Simulation summary

- R8 Sn (R-3): GGA-PBEsol density 6.528 g/cm³, mean NN distance 2.849 Å, unit cell dimension a 11.29 Å, length of lattice vector c 6.572 Å, Sn–neighbour distance averaged over the 4 closest atoms 2.874 Å; vs experiment: Sn (β (white), I41/amd): density = 7.31 g/cm³ (293 K)
- ordered Sc0.4In0.2Ga0.4N (Cm, monoclinic): GGA-PBE density 6.124 g/cm³, mean NN distance 2.135 Å, unit cell dimension a 10.34 Å, b 3.148 Å, length of lattice vector c 7.782 Å, lattice parameter β (conventional cell) 117.5 degrees
- AlGaIn2As3N (Pm, monoclinic): GGA-PBE density 5.178 g/cm³, mean NN distance 2.273 Å, unit cell dimension a 6.509 Å, b 3.997 Å, length of lattice vector c 6.966 Å, lattice parameter β (conventional cell) 90.30 degrees
- SrPbHfZrO6 (R3m): GGA-PBE density 7.505 g/cm³, mean NN distance 2.155 Å, unit cell dimension a 5.888 Å, length of lattice vector c 14.61 Å, Pb–neighbour distance averaged over the 3 closest atoms 2.503 Å
- Na4GeO3 (Cc, monoclinic): GGA-PBEsol density 2.885 g/cm³, mean NN distance 2.073 Å, unit cell dimension a 5.646 Å, b 16.09 Å, length of lattice vector c 5.749 Å, lattice parameter β (conventional cell) 110.4 degrees
- Fe8W2MoTi (P3m1, trigonal): LDA density 11.62 g/cm³, mean NN distance 2.391 Å, unit cell dimension a 4.602 Å, length of lattice vector c 7.470 Å, Mo–neighbour distance averaged over the 16 closest atoms 2.718 Å, W–neighbour distance averaged over the 16 closest atoms 2.719 Å
- HfZr2TiSO7 (C2): GGA-PBEsol density 5.245 g/cm³, mean NN distance 2.033 Å, unit cell dimension a 5.832 Å, b 10.34 Å, length of lattice vector c 5.840 Å, lattice parameter β (conventional cell) 96.38 degrees
- monoclinic GaInO3: GGA-PBEsol density 6.236 g/cm³, mean NN distance 1.903 Å, unit cell dimension a 13.00 Å, b 3.233 Å, length of lattice vector c 6.022 Å, lattice parameter β (conventional cell) 101.8 degrees
- ordered CdTe0.5Se0.5 (Cm, monoclinic): r²SCAN density 5.596 g/cm³, mean NN distance 2.711 Å, unit cell dimension a 16.60 Å, b 4.498 Å, length of lattice vector c 7.753 Å, lattice parameter β (conventional cell) 117.8 degrees
- In4La3I (I4/mcm, tetragonal): GGA-PBEsol density 7.301 g/cm³, mean NN distance 3.040 Å, unit cell dimension a 8.682 Å, length of lattice vector c 12.11 Å, I–neighbour distance averaged over the 6 closest atoms 3.192 Å
- ordered Al0.6In0.4P0.6Sb0.4 (Cm, monoclinic): r²SCAN density 4.147 g/cm³, mean NN distance 2.475 Å, unit cell dimension a 13.88 Å, b 4.187 Å, length of lattice vector c 10.23 Å, lattice parameter β (conventional cell) 119.4 degrees
- ScHf3N4 (Pm-3m, cubic): GGA-PBE density 11.34 g/cm³, mean NN distance 2.267 Å, unit cell dimension a 4.534 Å, Hf–neighbour distance averaged over the 6 closest atoms 2.267 Å, Sc–neighbour distance averaged over the 6 closest atoms 2.267 Å
- ordered YHfZr1.5Ti0.5 (Fmm2, orthorhombic): GGA-PBE density 7.331 g/cm³, mean NN distance 3.118 Å, unit cell dimension a 6.543 Å, b 10.29 Å, length of lattice vector c 11.53 Å, Zr–neighbour distance averaged over the 12 closest atoms 3.258 Å
- HfMn5As4 (Cm): GGA-PBEsol density 8.634 g/cm³, mean NN distance 2.443 Å, unit cell dimension a 12.73 Å, b 3.488 Å, length of lattice vector c 8.780 Å, lattice parameter β (conventional cell) 132.0 degrees
- KAg3 (Pm-3m): GGA-PBE density 6.478 g/cm³, mean NN distance 3.203 Å, unit cell dimension a 4.530 Å, K–neighbour distance averaged over the 12 closest atoms 3.203 Å, Ag–neighbour distance averaged over the 12 closest atoms 3.203 Å
- ZnCdMg2TeSO2 (Pm, monoclinic): r²SCAN density 4.590 g/cm³, mean NN distance 2.154 Å, unit cell dimension a 6.122 Å, b 3.886 Å, length of lattice vector c 6.359 Å, lattice parameter β (conventional cell) 91.00 degrees
- Sn5SiGe6 (P31m, trigonal): GGA-PBEsol density 5.392 g/cm³, mean NN distance 2.539 Å, unit cell dimension a 7.339 Å, length of lattice vector c 6.980 Å, Si–neighbour distance averaged over the 4 closest atoms 2.418 Å, Sn–neighbour distance averaged over the 4 closest atoms 2.643 Å
- SiC (P21): GGA-PBEsol density 3.140 g/cm³, mean NN distance 1.735 Å, C–neighbour distance averaged over the 4 closest atoms 1.761 Å; vs experiment: SiC (phase not stated): density = 3211 kg/m³ (whisker)
- Zr4C3N (Pm-3m, cubic): GGA-PBE density 6.720 g/cm³, mean NN distance 2.340 Å, unit cell dimension a 4.680 Å, N–neighbour distance averaged over the 6 closest atoms 2.340 Å, C–neighbour distance averaged over the 6 closest atoms 2.340 Å
- ordered Cd0.75Zn0.125Hg0.125Se (P1, triclinic): r²SCAN density 5.795 g/cm³, mean NN distance 2.594 Å, unit cell dimension a 7.027 Å, b 7.450 Å, length of lattice vector c 8.607 Å, Zn–neighbour distance averaged over the 4 closest atoms 2.473 Å
- Bi2HgSr2 (Ibam, orthorhombic): GGA-PBEsol density 7.590 g/cm³, mean NN distance 3.104 Å, unit cell dimension a 7.093 Å, b 13.94 Å, length of lattice vector c 7.027 Å, Sr–neighbour distance averaged over the 8 closest atoms 3.460 Å
- Pd2BaNSb (P4mm, tetragonal): GGA-PBEsol density 7.848 g/cm³, mean NN distance 2.518 Å, N–neighbour distance averaged over the 5 closest atoms 2.464 Å
- Pt2IrPd3Ge3 (Pm, monoclinic): GGA-PBEsol density 13.73 g/cm³, mean NN distance 2.479 Å, unit cell dimension a 6.357 Å, b 3.682 Å, length of lattice vector c 6.364 Å, lattice parameter β (conventional cell) 114.7 degrees
- SnHfO4 (P2_12_12, orthorhombic): GGA-PBEsol density 8.355 g/cm³, mean NN distance 2.030 Å, unit cell dimension a 4.867 Å, b 5.178 Å, length of lattice vector c 5.697 Å, Sn–neighbour distance averaged over the 7 closest atoms 2.247 Å